Relaxed structures from a DFT study of Al substituting for Si at the (111) twin boundary in MnP-type NiSi

They can include metastable forms and reference structures, such as a clean host or a free molecule. Learned potentials proposed many of the starting structures, and made any amorphous part.

A slab (AlNi120Si119), relaxed in r2SCAN with the first 42 atoms held:
240
Lattice="10.3848 6.2326 0 -7.9396 6.2326 0 0 0 37.08" pbc="T T F"
Si -6.46 6.604 17.323
Si -0.352 6.603 17.323
Si 5.756 6.603 17.323
Ni -4.723 5.061 17.432
Ni 1.385 5.062 17.432
Ni 7.494 5.061 17.432
Si -2.501 4.282 17.643
Si 3.607 4.282 17.643
Si 1.776 10.515 17.643
Ni 2.162 2.571 17.686
Si -0.055 3.265 17.675
Ni 0.33 8.804 17.686
Ni 6.438 8.804 17.686
Si -1.886 9.498 17.675
Si 4.222 9.498 17.675
Si -4.05 7.264 17.844
Si 2.059 7.263 17.844
Si 8.167 7.263 17.844
Ni 0.085 1.333 18.978
Ni -0.811 5.036 18.977
Ni 5.298 5.035 18.977
Ni -1.746 7.565 18.978
Ni 4.362 7.565 18.978
Ni 3.466 11.268 18.977
Si -4.04 7.27 20.108
Si 2.068 7.269 20.108
Si 8.176 7.269 20.108
Ni 2.168 2.575 20.275
Si -0.048 3.268 20.272
Si -2.494 4.283 20.309
Si 3.614 4.283 20.309
Ni 0.337 8.808 20.275
Ni 6.445 8.808 20.275
Si -1.879 9.5 20.272
Si 4.229 9.5 20.272
Si 1.783 10.516 20.309
Ni -4.713 5.064 20.511
Ni 1.395 5.064 20.511
Ni 7.504 5.064 20.511
Si -6.449 6.605 20.629
Si -0.341 6.605 20.629
Si 5.767 6.605 20.629
Ni -0.961 1.001 6.497
Ni -2.792 7.234 6.497
Ni 3.316 7.234 6.497
Ni -1.703 4.9 6.86
Ni 4.405 4.9 6.86
Ni 2.574 11.133 6.86
Si -5.632 5.255 7.184
Si 0.476 5.255 7.184
Si 6.584 5.255 7.184
Si 0.715 1.934 7.528
Si -1.793 2.804 7.472
Si 4.315 2.804 7.473
Si -1.116 8.167 7.528
Si 4.992 8.167 7.528
Si 2.484 9.037 7.472
Ni -3.953 3.651 7.609
Ni 2.155 3.651 7.609
Ni 0.324 9.883 7.609
Ni -5.076 7.371 7.868
Ni 1.033 7.371 7.868
Ni 7.141 7.371 7.868
Si -3.357 5.819 8.052
Si 2.751 5.819 8.052
Si 8.859 5.819 8.052
Ni -7.154 6.218 8.805
Ni -1.046 6.218 8.805
Ni 5.062 6.218 8.805
Ni -0.141 3.714 8.914
Ni 5.967 3.714 8.914
Ni 4.136 9.947 8.914
Si -4.02 4.028 9.793
Si 2.088 4.028 9.793
Si 0.257 10.261 9.793
Ni -2.258 2.538 9.916
Ni 3.85 2.538 9.916
Ni 2.019 8.77 9.916
Si 0.001 1.759 10.108
Si -5.479 6.991 10.109
Si 0.629 6.991 10.109
Si 6.737 6.991 10.109
Si -1.831 7.992 10.108
Si 4.277 7.992 10.108
Ni -3.24 6.221 10.314
Ni 2.868 6.221 10.314
Ni 8.977 6.221 10.314
Si -1.516 4.674 10.48
Si 4.592 4.674 10.48
Si 2.761 10.907 10.48
Ni -5.393 4.997 11.281
Ni 0.715 4.997 11.281
Ni 6.823 4.997 11.281
Ni 1.69 2.502 11.529
Ni -0.142 8.735 11.529
Ni 5.966 8.735 11.529
Si -2.161 2.816 12.206
Si 3.948 2.816 12.206
Si 2.116 9.048 12.206
Ni -0.445 1.293 12.439
Ni -2.277 7.526 12.439
Ni 3.831 7.526 12.439
Si -3.676 5.76 12.604
Si 2.432 5.76 12.603
Si 8.54 5.76 12.603
Si -6.138 6.749 12.669
Si -0.029 6.749 12.669
Si 6.079 6.749 12.669
Ni -1.429 4.985 12.79
Ni 4.68 4.985 12.79
Ni 2.848 11.217 12.79
Si 0.28 3.454 13.023
Si -1.552 9.687 13.023
Si 4.556 9.686 13.023
Ni -3.561 3.759 13.736
Ni 2.547 3.759 13.736
Ni 0.716 9.992 13.736
Ni -4.411 7.508 13.989
Ni 1.698 7.508 13.989
Ni 7.806 7.508 13.989
Si -0.323 1.558 14.73
Si -2.155 7.79 14.73
Si 3.953 7.79 14.73
Ni -6.545 6.265 14.98
Ni -0.437 6.265 14.98
Ni 5.672 6.265 14.98
Si -1.845 4.519 15.084
Si 4.263 4.519 15.084
Si 2.431 10.752 15.084
Si -4.31 5.504 15.171
Si 1.798 5.504 15.171
Si 7.906 5.504 15.171
Ni 0.403 3.722 15.306
Ni -1.428 9.955 15.307
Ni 4.68 9.955 15.307
Si 2.115 2.202 15.479
Si 0.284 8.434 15.48
Si 6.392 8.434 15.479
Ni -1.718 2.548 16.219
Ni -3.549 8.781 16.219
Ni 2.559 8.78 16.219
Ni -2.574 6.267 16.495
Ni 3.534 6.267 16.495
Ni 9.643 6.267 16.495
Ni 3.549 6.27 21.449
Ni -2.561 6.27 21.453
Ni 9.655 6.269 21.452
Ni -1.709 2.552 21.734
Ni -3.537 8.783 21.737
Ni 2.569 8.783 21.733
Si 2.129 2.197 22.476
Si 0.295 8.432 22.476
Si 6.403 8.434 22.477
Ni 0.419 3.72 22.629
Ni -1.415 9.952 22.64
Ni 4.694 9.954 22.636
Si -4.3 5.507 22.775
Si 1.81 5.503 22.771
Si 7.915 5.504 22.773
Si -1.831 4.523 22.872
Si 4.277 4.524 22.869
Si 2.443 10.754 22.869
Ni -6.536 6.265 22.979
Ni -0.426 6.266 22.977
Ni 5.681 6.267 22.98
Si -0.311 1.561 23.217
Si -2.143 7.79 23.223
Si 3.964 7.792 23.216
Ni -4.398 7.504 23.967
Ni 1.71 7.503 23.959
Ni 7.819 7.504 23.958
Ni -3.552 3.764 24.211
Ni 2.562 3.759 24.205
Ni 0.723 9.992 24.212
Si 0.299 3.455 24.918
Si -1.533 9.683 24.932
Si 4.573 9.68 24.924
Ni -1.417 4.99 25.173
Ni 4.694 4.989 25.171
Ni 2.86 11.216 25.166
Si 2.444 5.754 25.336
Si 8.557 5.759 25.344
Si -6.116 6.738 25.292
Si -0.008 6.745 25.293
Si 6.106 6.741 25.293
Si -3.66 5.758 25.356
Ni -0.423 1.295 25.506
Ni -2.255 7.52 25.516
Ni 3.853 7.519 25.504
Si -2.143 2.819 25.713
Si 3.966 2.817 25.727
Si 2.127 9.042 25.72
Ni 1.714 2.501 26.42
Ni -0.128 8.727 26.445
Ni 5.984 8.727 26.432
Ni -5.369 4.975 26.666
Ni 0.738 4.978 26.663
Ni 6.852 4.983 26.67
Si -1.509 4.69 27.49
Si 4.599 4.673 27.476
Si 2.766 10.895 27.466
Ni -3.228 6.212 27.645
Ni 2.891 6.206 27.605
Ni 9.008 6.213 27.622
Si 0.037 1.742 27.825
Si 4.31 7.949 27.826
Si -1.802 7.958 27.846
Si 0.629 6.942 27.88
Si -5.485 6.968 27.853
Si 6.75 6.956 27.878
Ni -2.235 2.497 27.964
Ni 3.865 2.511 27.998
Ni 2.029 8.724 27.985
Si -3.963 4.038 28.18
Si 2.131 4.048 28.181
Si 0.326 10.289 28.178
Ni 6.012 3.727 28.944
Ni -0.139 3.719 28.984
Ni 4.151 9.925 28.953
Ni -7.179 6.172 29.192
Ni 5.032 6.19 29.24
Ni -1.083 6.201 29.269
Si -3.218 5.84 30.025
Si 2.878 5.932 29.99
Si 9.015 5.928 30.021
Ni -5.036 7.355 30.057
Ni 1.003 7.361 30.115
Ni 7.126 7.391 30.101
Si -1.876 2.913 30.303
Ni 2.267 3.651 30.34
Ni 0.373 9.868 30.345
Si 4.372 2.75 30.372
Ni -4.004 3.631 30.358
Si -1.213 8.226 30.401
Si 4.863 8.178 30.389
Si 2.496 8.988 30.353
Al 0.593 1.93 30.485
Si 0.626 5.192 30.606
Si 6.726 5.23 30.587
Si -5.553 5.257 30.555

A slab (AlNi120Si119), relaxed in r2SCAN with the first 42 atoms held:
240
Lattice="10.3848 6.2326 0 -7.9396 6.2326 0 0 0 37.08" pbc="T T F"
Si -6.46 6.604 17.323
Si -0.352 6.603 17.323
Si 5.756 6.603 17.323
Ni -4.723 5.061 17.432
Ni 1.385 5.062 17.432
Ni 7.494 5.061 17.432
Si -2.501 4.282 17.643
Si 3.607 4.282 17.643
Si 1.776 10.515 17.643
Ni 2.162 2.571 17.686
Si -0.055 3.265 17.675
Ni 0.33 8.804 17.686
Ni 6.438 8.804 17.686
Si -1.886 9.498 17.675
Si 4.222 9.498 17.675
Si -4.05 7.264 17.844
Si 2.059 7.263 17.844
Si 8.167 7.263 17.844
Ni 0.085 1.333 18.978
Ni -0.811 5.036 18.977
Ni 5.298 5.035 18.977
Ni -1.746 7.565 18.978
Ni 4.362 7.565 18.978
Ni 3.466 11.268 18.977
Si -4.04 7.27 20.108
Si 2.068 7.269 20.108
Si 8.176 7.269 20.108
Ni 2.168 2.575 20.275
Si -0.048 3.268 20.272
Si -2.494 4.283 20.309
Si 3.614 4.283 20.309
Ni 0.337 8.808 20.275
Ni 6.445 8.808 20.275
Si -1.879 9.5 20.272
Si 4.229 9.5 20.272
Si 1.783 10.516 20.309
Ni -4.713 5.064 20.511
Ni 1.395 5.064 20.511
Ni 7.504 5.064 20.511
Si -6.449 6.605 20.629
Si -0.341 6.605 20.629
Si 5.767 6.605 20.629
Ni -0.963 0.997 6.497
Ni -2.794 7.23 6.497
Ni 3.314 7.23 6.497
Ni -1.705 4.897 6.86
Ni 4.404 4.896 6.86
Ni 2.572 11.13 6.86
Si -5.633 5.251 7.184
Si 0.474 5.252 7.184
Si 6.583 5.252 7.184
Si 0.713 1.93 7.528
Si -1.795 2.8 7.472
Si 4.313 2.8 7.473
Si -1.118 8.163 7.528
Si 4.99 8.164 7.528
Si 2.482 9.033 7.472
Ni -3.955 3.647 7.609
Ni 2.153 3.647 7.609
Ni 0.322 9.88 7.609
Ni -5.077 7.367 7.868
Ni 1.031 7.367 7.868
Ni 7.139 7.367 7.868
Si -3.359 5.815 8.052
Si 2.749 5.815 8.051
Si 8.857 5.815 8.052
Ni -7.156 6.214 8.806
Ni -1.047 6.215 8.805
Ni 5.06 6.215 8.805
Ni -0.143 3.71 8.913
Ni 5.965 3.71 8.913
Ni 4.134 9.943 8.914
Si -4.022 4.025 9.793
Si 2.087 4.025 9.793
Si 0.255 10.258 9.793
Ni -2.26 2.534 9.915
Ni 3.849 2.534 9.916
Ni 2.017 8.767 9.916
Si -0.001 1.756 10.108
Si -5.481 6.987 10.109
Si 0.627 6.987 10.109
Si 6.735 6.987 10.109
Si -1.832 7.988 10.108
Si 4.276 7.988 10.108
Ni -3.241 6.218 10.314
Ni 2.867 6.218 10.314
Ni 8.975 6.218 10.314
Si -1.517 4.671 10.48
Si 4.591 4.671 10.48
Si 2.759 10.903 10.48
Ni -5.395 4.994 11.281
Ni 0.714 4.994 11.281
Ni 6.822 4.994 11.281
Ni 1.688 2.499 11.529
Ni -0.143 8.732 11.529
Ni 5.965 8.732 11.529
Si -2.162 2.813 12.206
Si 3.946 2.813 12.206
Si 2.115 9.046 12.206
Ni -0.447 1.291 12.439
Ni -2.278 7.524 12.438
Ni 3.83 7.524 12.439
Si -3.677 5.757 12.603
Si 2.431 5.757 12.603
Si 8.539 5.757 12.603
Si -6.139 6.747 12.669
Si -0.031 6.747 12.669
Si 6.077 6.746 12.669
Ni -1.43 4.982 12.79
Ni 4.678 4.982 12.79
Ni 2.847 11.215 12.79
Si 0.279 3.451 13.023
Si -1.553 9.684 13.023
Si 4.556 9.684 13.023
Ni -3.562 3.757 13.736
Ni 2.546 3.757 13.736
Ni 0.715 9.99 13.736
Ni -4.412 7.506 13.989
Ni 1.697 7.506 13.989
Ni 7.805 7.506 13.989
Si -0.324 1.556 14.73
Si -2.156 7.789 14.729
Si 3.953 7.789 14.73
Ni -6.545 6.264 14.98
Ni -0.437 6.264 14.98
Ni 5.671 6.264 14.98
Si -1.846 4.518 15.084
Si 4.262 4.518 15.084
Si 2.431 10.75 15.084
Si -4.311 5.503 15.171
Si 1.797 5.503 15.171
Si 7.906 5.503 15.171
Ni 0.403 3.721 15.307
Ni -1.429 9.954 15.306
Ni 4.68 9.954 15.307
Si 2.115 2.2 15.479
Si 0.283 8.433 15.48
Si 6.392 8.433 15.48
Ni -1.718 2.547 16.219
Ni -3.549 8.78 16.219
Ni 2.559 8.78 16.219
Ni -2.574 6.266 16.494
Ni 3.534 6.266 16.494
Ni 9.642 6.266 16.495
Ni 9.657 6.271 21.448
Ni -2.561 6.271 21.453
Ni 3.548 6.271 21.451
Ni -1.708 2.553 21.733
Ni -3.538 8.785 21.734
Ni 2.57 8.784 21.735
Si 2.127 2.201 22.476
Si 0.297 8.432 22.477
Si 6.402 8.436 22.476
Ni 0.418 3.724 22.632
Ni -1.412 9.955 22.632
Ni 4.692 9.956 22.641
Si -4.301 5.507 22.773
Si 1.809 5.508 22.773
Si 7.916 5.509 22.77
Si -1.832 4.524 22.87
Si 4.278 4.525 22.872
Si 2.444 10.758 22.869
Ni -6.534 6.268 22.979
Ni -0.426 6.267 22.979
Ni 5.681 6.27 22.979
Si -0.31 1.563 23.214
Si -2.141 7.795 23.219
Si 3.964 7.793 23.222
Ni -4.396 7.506 23.957
Ni 1.711 7.505 23.963
Ni 7.819 7.511 23.957
Ni -3.552 3.764 24.212
Ni 2.557 3.765 24.208
Ni 0.725 9.997 24.209
Si 0.298 3.454 24.922
Si -1.535 9.689 24.922
Si 4.577 9.685 24.933
Ni -1.415 4.989 25.168
Ni 4.69 4.996 25.176
Ni 2.865 11.226 25.167
Si -3.657 5.762 25.348
Si 8.558 5.766 25.33
Si -6.108 6.746 25.296
Si -0.005 6.742 25.296
Si 6.105 6.748 25.295
Si 2.446 5.759 25.351
Ni -0.42 1.295 25.501
Ni -2.253 7.528 25.508
Ni 3.853 7.524 25.515
Si -2.148 2.817 25.721
Si 3.965 2.822 25.71
Si 2.132 9.052 25.717
Ni 1.708 2.501 26.429
Ni -0.125 8.733 26.434
Ni 5.982 8.73 26.448
Ni -5.363 4.985 26.67
Ni 0.747 4.973 26.67
Ni 6.86 4.987 26.654
Si -1.512 4.691 27.474
Si 4.612 4.672 27.49
Si 2.781 10.912 27.47
Ni -3.22 6.228 27.63
Ni 2.895 6.199 27.633
Ni 9.012 6.218 27.601
Si 0.03 1.74 27.823
Si 4.311 7.948 27.846
Si -1.804 7.974 27.842
Ni 3.877 2.496 27.95
Si 6.746 6.942 27.886
Si -5.47 6.965 27.886
Si 0.636 6.952 27.86
Ni -2.249 2.502 27.98
Ni 2.046 8.732 27.977
Si 2.152 4.026 28.196
Si -3.947 4.067 28.18
Si 0.349 10.297 28.156
Ni 6.074 3.741 28.912
Ni 4.177 9.951 28.944
Ni -0.143 3.712 28.954
Ni -7.205 6.207 29.233
Ni -1.088 6.213 29.236
Ni 5.018 6.184 29.274
Si -3.244 5.943 30.023
Si 2.86 5.857 30.025
Si 8.973 5.933 29.99
Ni -5.129 7.384 30.114
Ni 1.02 7.38 30.082
Ni 7.104 7.369 30.111
Si -1.798 2.778 30.341
Ni -3.929 3.64 30.346
Si 2.531 8.981 30.346
Ni 0.413 9.878 30.323
Si 0.582 1.962 30.396
Al 4.34 2.942 30.41
Ni 2.065 3.656 30.369
Si -1.185 8.233 30.388
Si 4.889 8.211 30.398
Si -5.52 5.238 30.581
Si 6.711 5.206 30.631
Si 0.535 5.258 30.59

A slab (AlNi120Si119), relaxed in r2SCAN with the first 42 atoms held:
240
Lattice="10.3848 6.2326 0 -7.9396 6.2326 0 0 0 37.08" pbc="T T F"
Si -6.46 6.604 17.323
Si -0.352 6.603 17.323
Si 5.756 6.603 17.323
Ni -4.723 5.061 17.432
Ni 1.385 5.062 17.432
Ni 7.494 5.061 17.432
Si -2.501 4.282 17.643
Si 3.607 4.282 17.643
Si 1.776 10.515 17.643
Ni 2.162 2.571 17.686
Si -0.055 3.265 17.675
Ni 0.33 8.804 17.686
Ni 6.438 8.804 17.686
Si -1.886 9.498 17.675
Si 4.222 9.498 17.675
Si -4.05 7.264 17.844
Si 2.059 7.263 17.844
Si 8.167 7.263 17.844
Ni 0.085 1.333 18.978
Ni -0.811 5.036 18.977
Ni 5.298 5.035 18.977
Ni -1.746 7.565 18.978
Ni 4.362 7.565 18.978
Ni 3.466 11.268 18.977
Si -4.04 7.27 20.108
Si 2.068 7.269 20.108
Si 8.176 7.269 20.108
Ni 2.168 2.575 20.275
Si -0.048 3.268 20.272
Si -2.494 4.283 20.309
Si 3.614 4.283 20.309
Ni 0.337 8.808 20.275
Ni 6.445 8.808 20.275
Si -1.879 9.5 20.272
Si 4.229 9.5 20.272
Si 1.783 10.516 20.309
Ni -4.713 5.064 20.511
Ni 1.395 5.064 20.511
Ni 7.504 5.064 20.511
Si -6.449 6.605 20.629
Si -0.341 6.605 20.629
Si 5.767 6.605 20.629
Ni -0.963 0.997 6.497
Ni -2.794 7.23 6.497
Ni 3.314 7.23 6.497
Ni -1.705 4.896 6.859
Ni 4.404 4.896 6.859
Ni 2.572 11.13 6.86
Si -5.633 5.251 7.184
Si 0.474 5.251 7.184
Si 6.583 5.252 7.184
Si 0.714 1.93 7.528
Si -1.795 2.8 7.472
Si 4.313 2.8 7.473
Si -1.118 8.163 7.528
Si 4.99 8.163 7.528
Si 2.482 9.033 7.472
Ni -3.955 3.647 7.609
Ni 2.153 3.647 7.609
Ni 0.322 9.88 7.609
Ni -5.077 7.367 7.868
Ni 1.031 7.367 7.868
Ni 7.139 7.367 7.868
Si -3.359 5.815 8.051
Si 2.75 5.814 8.051
Si 8.857 5.815 8.052
Ni -7.155 6.214 8.805
Ni -1.047 6.214 8.805
Ni 5.061 6.215 8.805
Ni -0.143 3.71 8.913
Ni 5.965 3.71 8.913
Ni 4.134 9.943 8.913
Si -4.022 4.025 9.793
Si 2.087 4.025 9.793
Si 0.255 10.258 9.793
Ni -2.26 2.534 9.916
Ni 3.849 2.534 9.916
Ni 2.017 8.767 9.915
Si -0.001 1.756 10.108
Si -5.481 6.987 10.109
Si 0.627 6.987 10.109
Si 6.735 6.987 10.109
Si -1.832 7.988 10.108
Si 4.276 7.988 10.108
Ni -3.241 6.217 10.314
Ni 2.867 6.218 10.314
Ni 8.975 6.218 10.314
Si -1.517 4.67 10.48
Si 4.591 4.671 10.48
Si 2.759 10.903 10.48
Ni -5.395 4.994 11.281
Ni 0.714 4.993 11.281
Ni 6.822 4.993 11.281
Ni 1.688 2.499 11.529
Ni -0.143 8.731 11.529
Ni 5.965 8.731 11.529
Si -2.162 2.813 12.206
Si 3.946 2.813 12.206
Si 2.115 9.046 12.206
Ni -0.447 1.291 12.439
Ni -2.278 7.524 12.438
Ni 3.83 7.524 12.439
Si -3.677 5.757 12.603
Si 2.431 5.757 12.603
Si 8.539 5.757 12.604
Si -6.139 6.746 12.669
Si -0.031 6.746 12.669
Si 6.078 6.746 12.669
Ni -1.43 4.982 12.79
Ni 4.678 4.982 12.79
Ni 2.847 11.215 12.79
Si 0.279 3.451 13.023
Si -1.553 9.684 13.023
Si 4.556 9.684 13.023
Ni -3.562 3.757 13.736
Ni 2.546 3.757 13.736
Ni 0.715 9.99 13.736
Ni -4.412 7.506 13.989
Ni 1.696 7.506 13.989
Ni 7.805 7.506 13.989
Si -0.324 1.556 14.73
Si -2.156 7.789 14.729
Si 3.952 7.789 14.73
Ni -6.545 6.264 14.98
Ni -0.437 6.264 14.98
Ni 5.671 6.264 14.98
Si -1.846 4.518 15.084
Si 4.262 4.518 15.084
Si 2.431 10.75 15.084
Si -4.311 5.503 15.17
Si 1.797 5.503 15.171
Si 7.905 5.503 15.171
Ni 0.403 3.721 15.307
Ni -1.429 9.953 15.306
Ni 4.679 9.954 15.306
Si 2.115 2.2 15.48
Si 0.284 8.433 15.48
Si 6.391 8.433 15.48
Ni -1.718 2.547 16.219
Ni -3.549 8.78 16.219
Ni 2.559 8.78 16.22
Ni -2.574 6.266 16.494
Ni 3.534 6.266 16.495
Ni 9.642 6.266 16.494
Ni -2.56 6.27 21.45
Ni 3.547 6.267 21.449
Ni 9.658 6.272 21.45
Ni -1.706 2.552 21.736
Ni -3.538 8.786 21.731
Ni 2.568 8.784 21.732
Si 2.124 2.204 22.475
Si 0.298 8.436 22.478
Si 6.411 8.431 22.48
Ni 0.414 3.724 22.642
Ni 4.7 9.949 22.616
Ni -1.411 9.959 22.632
Si -4.301 5.506 22.769
Si 1.808 5.506 22.774
Si 7.92 5.51 22.775
Si -1.834 4.524 22.878
Si 4.277 4.522 22.873
Si 2.449 10.758 22.865
Ni -6.534 6.272 22.982
Ni -0.428 6.269 22.982
Ni 5.684 6.264 22.975
Si -0.312 1.561 23.223
Si -2.138 7.801 23.213
Si 3.965 7.784 23.209
Ni -4.391 7.514 23.945
Ni 1.713 7.506 23.961
Ni 7.82 7.507 23.97
Ni -3.554 3.767 24.219
Ni 2.56 3.761 24.212
Ni 0.73 10 24.209
Si 0.299 3.456 24.935
Si -1.533 9.69 24.924
Si 4.566 9.655 24.891
Ni -1.415 4.997 25.18
Ni 4.69 4.985 25.175
Ni 2.865 11.223 25.158
Si -3.661 5.781 25.324
Si 2.449 5.756 25.344
Si -6.098 6.745 25.302
Si 0.004 6.748 25.299
Si 6.104 6.732 25.293
Si 8.563 5.76 25.353
Ni -0.416 1.291 25.514
Ni -2.243 7.536 25.499
Ni 3.852 7.519 25.503
Si -2.14 2.816 25.731
Si 3.945 2.801 25.74
Si 2.137 9.059 25.721
Ni 1.697 2.504 26.442
Ni -0.113 8.745 26.432
Ni 5.99 8.715 26.422
Ni -5.345 4.911 26.574
Ni 0.75 4.986 26.674
Ni 6.85 4.981 26.671
Si -1.476 4.663 27.482
Si 4.607 4.704 27.486
Si 2.788 10.969 27.474
Ni -3.132 6.203 27.56
Ni 2.893 6.224 27.624
Ni 8.987 6.227 27.634
Si -1.793 7.992 27.825
Si 4.3 7.988 27.823
Si 0.035 1.727 27.861
Al -5.456 6.861 27.945
Si 0.638 6.971 27.871
Si 6.729 6.961 27.878
Ni -2.246 2.507 27.998
Ni 3.9 2.534 28
Ni 2.035 8.762 27.98
Si -3.952 4.087 28.141
Si 2.16 4.041 28.179
Si 0.321 10.304 28.184
Ni 4.167 9.992 28.926
Ni -0.112 3.729 28.976
Ni 5.987 3.736 28.975
Ni -1.086 6.226 29.243
Ni 5.001 6.239 29.258
Ni -7.27 6.196 29.36
Si -3.28 5.985 29.93
Si 2.859 5.916 30.009
Si 8.915 5.933 30.039
Ni 1.007 7.399 30.096
Ni 7.08 7.402 30.112
Ni -5.134 7.411 30.229
Ni -3.928 3.674 30.314
Si 2.493 9.046 30.332
Si 0.593 1.996 30.408
Si -1.794 2.785 30.356
Si 4.314 2.8 30.36
Ni 2.171 3.657 30.359
Si -1.234 8.219 30.397
Si 4.868 8.264 30.39
Ni 0.332 9.883 30.353
Si -5.535 5.242 30.603
Si 6.657 5.246 30.622
Si 0.577 5.254 30.603
